Calculated properties

Calculations on Mn2HgS2Te (Imm2) with DFT-PBEsol (remark: not the ground state) yield a crystallographic density D_x of 5.575 g/cm^3, a ⟨d_NN⟩ of 2.472 Å, a lattice parameter a of 4.184 Å, a lattice parameter b of 12.42 Å, a lattice parameter c of 5.758 Å and a mean Mn-site bond distance (CN = 4) of 2.478 Å.

With DFT-PBEsol, we obtain for MgCs2SiTeSe3 (Cm) a crystallographic density D_x of 4.410 g/cm^3, a ⟨d_NN⟩ of 2.667 Å, a lattice parameter a of 6.902 Å, a lattice parameter b of 12.68 Å, a lattice parameter c of 6.768 Å and a conventional unit cell angle β of 119.7 °.